First-principles data

PET-OMat-S (machine-learned potential) predicts that MnNbSb2 (P-3m1, No. 164) (remark: without LO-TO splitting) has a highest-frequency Γ mode without LO–TO splitting of 214 cm^-1.

PET-OMat-S (machine-learned potential) gives BaMg2Bi2 (P-3m1) (+2.4% uniaxial strain along [0001]) (remark: without LO-TO splitting) a highest-frequency Γ mode without LO–TO splitting of 212 cm^-1.

PET-OMat-S (machine-learned potential) gives CoPdSi2 (Pmc21) (remark: without LO-TO splitting) a highest-frequency Γ mode without LO–TO splitting of 405 cm^-1.

DFT-LDA gives graphite (C) (P63/mmc, No. 194) (-0.5% biaxial strain in the (0001) plane) (remark: without LO-TO splitting) a highest-frequency Γ mode without LO–TO splitting of 1642 cm^-1. As measured, unstrained C (hexagonal graphite, P63/mmc) has a highest zone-centre phonon of 1588 cm⁻¹ (298 K, E1u mode, infrared-active, infrared reflectance).

PET-MAD-S 1.6+D3(BJ) (machine-learned potential) predicts that CdI2-type MgBr2 (P-3m1, No. 164) (+1% biaxial strain in the (0001) plane) (remark: without LO-TO splitting) has a highest-frequency Γ mode without LO–TO splitting of 316 cm^-1.

SevenNet-0 (machine-learned potential) gives Sn6PbSi3 (Cm, No. 8) (remark: without LO-TO splitting) a highest-frequency Γ mode without LO–TO splitting of 396 cm^-1.

PET-OMAD-S (machine-learned potential) gives Cd4Zn2S5Te (P3m1) (remark: without LO-TO splitting) a highest-frequency Γ mode without LO–TO splitting of 323 cm^-1.

r2SCAN+rVV10 predicts that InGaSeTe (P-6m2, No. 187) (+1% biaxial strain in the (0001) plane) (remark: without LO-TO splitting) has a highest-frequency Γ mode without LO–TO splitting of 275 cm^-1.